Calculated properties

In₂Rh in I4/mcm, No. 140; MACE-MPA-0 (machine-learned potential); bulk elastic modulus 72 GPa
Lu₂MoO₆ in I-42m, No. 121; PBEsol; bulk elastic modulus 141 GPa
C₁₈H₁₀Cl₂P₂O₄ in P2₁/c, No. 14; rVV10; bulk elastic modulus 14 GPa
IrSnTe₄ in P2/m, No. 10; LDA; bulk elastic modulus 67 GPa